Calculated properties

When Ba2Ca2SbTe2Cl in I4/mmm is calculated with mBEEF, the formation enthalpy is -1.82 eV per atom.